[HSE] zircon (ZrSiO4), nitrogen on the oxygen site paired with an oxygen vacancy defect (N_O–Vac_O), charge +2, spin 1/2, about Cs symmetry, nucleus: N with 1 Si at 1.77 Å and 2 Zr at 2.23 to 2.28 Å, part of the defect and with the most spin: p-projected spin magnetization within the atom's PAW sphere = 0.549 electrons
[rev-vdW-DF2] reaction ZrBr2* + H* → ZrBr* + HBr* on Al-terminated D023-ZrAl3(110) (remark: this method puts whole depositions too far uphill): reaction energy for separately adsorbed reactants and products = 2.00 eV
[PBEsol on r2SCAN+rVV10 geometries] a free-standing (111) film of 10 cation layers cut from polar orthorhombic (Pca21) HfO2, polar axis c, with 1 × (OH⁻ added on the positive face and H⁺ added on the negative face) per 45 Å² cell (remark: not checked against measurements; sensitive to the arrangement of H): vacuum level (VL) offset of the +P face with respect to the −P face = 0.76 eV
[r2SCAN on HSE06 geometries] zinc-blende indium phosphide (space group F-43m, No. 216), manganese on the indium site (Mn_In), charge -1, spin 5/2, about Td symmetry, nucleus: Mn with 4 P at 2.48 Å, part of the defect and with the most spin: integrated spin magnetization in the atom's Voronoi volume = 4.572 electrons
[r²SCAN] silicon carbide (space group F-43m, No. 216), interstitial N at the core of the 90° Shockley partial dislocation with C core atoms, Burgers vector 1/6⟨112⟩, line along ⟨110⟩, glide plane (111), core structure: glide set, with the double-period reconstruction, one defect per 12.3 Å of line (remark: this method missed its lab check in Si): dislocation binding energy for a Fermi level 0.52 eV above the valence band maximum, positive if attractive = 4.55 eV, dislocation binding energy for a Fermi level 1.72 eV above the valence band maximum, positive if attractive = 4.42 eV
[BEEF-vdW on rev-vdW-DF2 geometries] clean hexagonal La2O3(0001), ordered monolayer of the amine C8H19N (R-NH2 → RNH2*, R = octyl) (remark: not checked against measurements; a small difference, which magnifies errors): ΔE per added molecule (2.99 → 3.74 molecules/nm², ΔE < 0 favorable) = -0.6 eV, ΔE per added molecule (3.74 → 4.99 molecules/nm², ΔE < 0 favorable) = 1.2 eV
[GGA-PBEsol] polar orthorhombic HfO2 (space group Pca2_1) with compensating V_O on 1.56% of O sites and Y on 6.25% of cation sites, the dopants filling adjacent cation planes normal to the b axis in turn, cell and ions relaxed to zero stress, Hf30Y2O63 cell, single-domain state, 1 along the long axis, 3 along P measured from the fluorite phase (remark: not checked against measurements): C44 = 86 GPa, C55 = 80 GPa, C66 = 119 GPa
[r²SCAN] heavily S-doped InN (P6₃mc) at a doping level of 8.9×10²⁰ cm⁻³ (2.78% of N replaced), periodically repeated neutral dopants, lattice constants fixed at the undoped r2SCAN values, no SOC (remark: not checked against measurements): number of conduction electrons per impurity atom = 1
[r2SCAN-D4/SMD//B3LYP-D4] aqueous oxidation of the Si-Si bond of SiHF2-SiH3 (a silicon cluster model) by H2O2 with F⁻, multi-step oxidation pathway, 3 extra explicit waters, 1 mol L⁻¹ pre-associated etchant (remark: this method missed its lab check; the change with temperature is unreliable): log10(k_Eyring/s⁻¹) per bond at 80 °C with 1 mol/L pre-associated etchant = 7.2
[r2SCAN+rVV10] one F atom on free-standing graphene with a trivacancy, at the transition state for permeation (remark: within the noise): 3rd highest guest harmonic frequency in the rigid-membrane approximation = 62 cm^-1
[LC-ωPBE-D3(BJ)/SMD//B3LYP-D4] Si–N bond cleavage in the silicon oxynitride cluster model Si(OSiH3)2(NH2)-NHSiH3 by H2PO4⁻ in aqueous solution, 3 added explicit waters, c(etchant) = 1 mol/L, along the associative path (remark: this method missed its lab check): complexation free energy at 25 °C (reactant complex minus separated reactants) = 13.4 kJ/mol, free energy of intermediate 1 (adduct) at 25 °C with respect to the separated reactants = -23.4 kJ/mol, ΔG(separated reactants → TS2) at 25 °C (H transfer) = 9.5 kJ/mol, G_rel of intermediate 2 (adduct, 25 °C, reference: reactants at infinite separation) = -1.4 kJ/mol, free energy of the third transition state (Si-N bond breaking) with respect to the isolated reactants at 25 °C = 24.4 kJ/mol, free energy of the product complex with respect to the isolated reactants at 25 °C = -56.9 kJ/mol
[ωB97M-V/C-PCM//B3LYP-D4] the aqueous oxidation of the Si-Si bond of Si(OH)3-Si(GeH3)3 (a cluster model of SiGe) by H2O2, 3 further explicit waters, etchant at 1 mol/L, multistep oxidation (remark: this method missed its lab check): complexation free energy at 25 °C (reactant complex minus separated reactants) = 23.1 kJ/mol, ΔG(INT) vs. separated reactants (adduct, 25 °C) = 73.3 kJ/mol, Gibbs free energy change from the free reactants to the second transition state (Si–O bond forms as the Si–Si and O–O bonds break, with 2 hydrogen transfers) at 25 °C = 106.7 kJ/mol, free energy of the product complex with respect to the isolated reactants at 25 °C = -498.2 kJ/mol
[r2SCAN+rVV10] amorphous-phase ZnSnO3, reaction Zn-O + H2O → Zn-OH + H-O of one molecule with one Zn-O bond, at one 2.01 Å Zn–O bond chosen for a low-energy transition state, attacked Zn bonded to 4 O, leaving O bonded to 2 Sn and 1 Zn at 98° and 132° to that bond, in the product (remark: a learned potential made the glass; other bonds change too): interatomic distance from the attacked Zn center to the leaving-group O = 3.69 angstrom, interatomic distance from the attacked Zn center to the O of the reacting molecule = 1.97 angstrom, interatomic distance between the reacting molecule's O and the migrating H = 3.14 angstrom, O(leaving)–H(transferred) distance = 0.98 angstrom
[r2SCAN+rVV10] substitutional Re on the Sn site in freestanding 1T-SnS2 monolayer (remark: not checked against measurements): formation energy for q = 0, from elemental hcp Re and α-Sn = 0.70 eV
[r2SCAN on HSE06 geometries] beta-silicon nitride, aluminum on the silicon site paired with hafnium on the silicon site (Al_Si–Hf_Si), charge 0, spin 1/2, about Cs symmetry, nucleus: Si with 4 N at 1.71 to 1.72 Å, 1.72 Å from the atom with the most spin (remark: the isotropic part lacks core polarization): isotropic part of the ²⁹Si hyperfine tensor = 23.7 MHz, ²⁹Si anisotropic HFCC A_aniso (A∥ = A_iso + 2A_aniso) = 0.33 MHz
[HSE] 2H-WS2 (space group P63/mmc), C on S's site next to C on S's site, 2H polytype, at the measured lattice, charge -2, D3h symmetry, local vibrational mode: the 2nd highest of 5, shared by the defect's C and C, 2-fold degenerate: harmonic wavenumber = 744 cm^-1
[HSE06 ΔSCF on r2SCAN+rVV10 geometries] Si(100)-2×1 surface saturated with H–Si–Si–NH2 dimers, all oriented the same way within a row, surface Si atom (bonded to 2 Si, and to O and Ru of the adsorbate; 2.4 Å below the adsorbate-free surface's top heavy atom) beside reacted RuO4 (split into ORu (on Si) and 3 × O (on Si)), at a coverage of 0.85/nm² (remark: its lab check passed, but had no case like this; other products may be lower): Si 2p3/2 BE (vs. E_vac of the adsorbate-free surface, one-point calibration to experiment) = 104.16 eV, XPS chemical shift of Si 2p3/2 from the substrate component = 0.80 eV
[r²SCAN] cubic scandia (space group Ia-3, No. 206), nickel interstitial defect (Ni_i): Bader charge of the Ni atom in charge state +4 = 1.39 e, Bader charge of the Ni atom in charge state +3 = 1.25 e, Bader charge of the Ni atom in charge state +2 = 1.10 e, Bader charge of the Ni atom in charge state +1 = 0.66 e, Bader charge of the Ni atom in charge state 0 = 0.27 e
[r2SCAN+rVV10//rev-vdW-DF2] surface step AlH(CH3)Cl* → AlHCl* + CH3* on aluminum/copper-terminated η2-CuAl(001), cell axes b < c < a (remark: the same calculation in rev-vdW-DF2 missed its lab check): reaction barrier measured from the adsorbed reactant = 0.93 eV, energy of the activated complex relative to the reactant in the gas phase = -1.35 eV
[DD-PBE0 on HSE06 geometries] ordered Hf0.5Zr0.5O2 (space group Pc, No. 7), gallium on the hafnium site paired with an oxygen vacancy defect (Ga_Hf–Vac_O), polar orthorhombic phase, Hf and Zr in alternate (001) planes, charge +2, spin 1/2, on the O site with 2 Hf and 1 Zr at a mean 2.11 Å, about C1 symmetry, nucleus: O with 1 Ga at 1.93 Å and 2 Zr at 2.12 to 2.25 Å, 2.64 Å from the atom with the most spin: isotropic ¹⁷O HFCC = -7.00 MHz, ¹⁷O dipolar hyperfine coupling T (A∥ = a_iso + 2T) = -7.66 MHz, ¹⁷O quadrupolar coupling constant CQ = -2.85 MHz, integrated spin magnetization in the atom's Voronoi volume = 0.042 electrons
[r2SCAN+rVV10] a single Nb adatom on Ru(10-10) (remark: this method missed its lab check on barriers; the slab's magnetism may be an artefact): minimum activation energy for surface diffusion by hopping = 0.286 eV, activation energy for adatom hopping in the second easiest direction = 1.292 eV
[HSE06 ΔSCF on r2SCAN+rVV10 geometries] Ta2O5 (amorphous, 4.7 surface OH per nm²), surface Ta atom (bonded to 5 O, and to O of the adsorbate; 1.9 Å below the adsorbate-free surface's top heavy atom) beside intact adsorbed EtOH, at a coverage of 0.79/nm² (remark: its lab check passed, but had no case like this; one small patch, and a learned potential made the glass; the surface is metastable, as it has a lower form; less sure for a transition metal in a compound): XPS chemical shift of Ta 4f7/2 from the substrate component = 0.36 eV
[HSE06//r2SCAN+rVV10] restructured fluorinated rutile-TiO2(110) slab with bridging and terminal F, 3.5 O per square nanometre each swapped for 2 F, removal of one surface atom as TiF4(g), in-plane supercell area: 1.15 nm2 (remark: not checked against measurements; a rebuilt layer, which a real surface needn't reach; an upper bound; sensitive to the slab's thickness): E_removal (easiest site found, any ligands from the surface) = 2.42 eV
[rev-vdW-DF2] adsorbate-free W(110), band of the C-O stretch of O bonded to C and two W (the higher in wavenumber of 2 such; one mode per cell) at the reacting site after the step Mo(CO)6 → Mo(CO)5* + CO*, slab model with a cell area of 1.1 nm² (remark: not checked against measurements; the product may have lower forms): out-of-plane IR intensity per cell = 6.9 km/mol